First-principles data

## WCu (space group P4/mmm), -3% biaxial strain in the (001) plane
rev-vdW-DF2 results
lowest ω$_{opt}$(Γ) (< 0 if imaginary): 125.1 cm^-1

## Cd$_{3}$Hg$_{4}$S$_{4}$Se$_{3}$ (space group R3m)
SevenNet-l3i5+D3(BJ) (machine-learned potential) results
lowest ω$_{opt}$(Γ) (< 0 if imaginary): 13.43 cm^-1

## titanium monosilicide (space group Cmmm), at 2.5 GPa
DFT (LDA) results
lowest ω$_{opt}$(Γ) (< 0 if imaginary): 148.1 cm^-1

## YScN2 (space group P4/mmm)
DFT (r2SCAN) results
lowest ω$_{opt}$(Γ) (< 0 if imaginary): -119.5 cm^-1

## MgZnSe2 (space group P3m1)
SevenNet-l3i5 (machine-learned potential) results
lowest ω$_{opt}$(Γ) (< 0 if imaginary): 20.88 cm^-1

## SnCdS$_{2}$ (space group P4/mmm), +3% uniaxial strain along [100], other dimensions held
DFT-PBEsol results
lowest ω$_{opt}$(Γ) (< 0 if imaginary): 37.24 cm^-1

## Al$_{3}$AsSb$_{2}$ (space group P3m1), +4.5% shear strain between [0001] and [1-100]
PET-MAD-S 1.6+D3(BJ) (machine-learned potential) results
lowest ω$_{opt}$(Γ) (< 0 if imaginary): 46.44 cm^-1

## MgCd2ZnTe4 (space group P3m1)
MACE-MPA-0+D3(BJ) (machine-learned potential) results
lowest ω$_{opt}$(Γ) (< 0 if imaginary): 20.40 cm^-1

## InSbSeTe$_{2}$, nanosheet
DFT-PBE results
lowest ω$_{opt}$(Γ) (< 0 if imaginary): 19.69 cm^-1

## GaAlPSb (space group Pmm2)
DFT-PBE results
lowest ω$_{opt}$(Γ) (< 0 if imaginary): 91.04 cm^-1

## In$_{3}$GaSb$_{4}$ (space group P$\bar{4}$3m)
PET-OMat-S (machine-learned potential) results
lowest ω$_{opt}$(Γ) (< 0 if imaginary): 31.91 cm^-1

## TaW$_{2}$Mo (space group P2/m)
EAM (force field) results
lowest ω$_{opt}$(Γ) (< 0 if imaginary): 106.3 cm^-1